Calculated properties

With r2SCAN meta-GGA, we obtain for tetragonal Mg$_2$IrPd (space group P4/mmm) a mean atomic volume of 15.1 Å³ per atom.